DFT results

Calculations on an In atom (bonded to 6 O; to 5 O without the defect; 2.71 Å from the defect) at interstitial H (charge -1; as a hydroxyl; nearest metals In at 2.5 Å, In at 2.7 Å, In at 2.7 Å, In at 2.7 Å and In at 2.8 Å) in non-crystalline In-Ga oxide of metal composition In:Ga = 2:1 with r2SCAN (remark: not checked against measurements; a learned potential made the glass; metals trap two of the electrons, and in HSE06 such forms are almost never as stable as charge +1; includes a lasting rearrangement of the glass; without the cell's charged background, about 0.2 eV higher per unit of positive charge; with the core hole its sign may differ) yield an initial-state chemical shift of the In 1s binding energy from its mean in the defect-free film of 0.04 eV and an initial-state chemical shift of the In 1s XPS binding energy from the same atom's defect-free value of -0.32 eV.

Calculations on an In atom (bonded to 5 O; 2.27 Å from the defect) at an O vacancy holding two H (charge 0; as two H on metals; the missing O was bonded to 3 In; nearest metals In at 1.8 Å, In at 2.3 Å, In at 2.4 Å, In at 3.1 Å and In at 3.3 Å) in amorphous In-Zn oxide (In:Zn = 5:1) with r2SCAN (remark: not checked against measurements; a learned potential made the glass; with the core hole its sign may differ) yield an initial-state chemical shift of the In 1s binding energy from its mean in the defect-free film of 0.50 eV and an initial-state chemical shift of the In 1s XPS binding energy from the same atom's defect-free value of 0.30 eV.

With r2SCAN, we obtain for an In atom (bonded to 5 O and 1 H; to 5 O without the defect; 1.92 Å from the defect) at interstitial H (charge -1; as H on metal; nearest metals In at 1.8 Å, In at 1.9 Å, Zn at 2.9 Å, In at 3.0 Å and In at 3.2 Å) in non-crystalline In-Zn oxide of metal composition In:Zn = 2:1 (remark: not checked against measurements; a learned potential made the glass; usually not the lowest form at this charge; without the cell's charged background, about 0.2 eV higher per unit of positive charge; with the core hole its sign may differ) an initial-state chemical shift of the In 1s binding energy from its mean in the defect-free film of -0.02 eV and an initial-state chemical shift of the In 1s XPS binding energy from the same atom's defect-free value of -0.01 eV.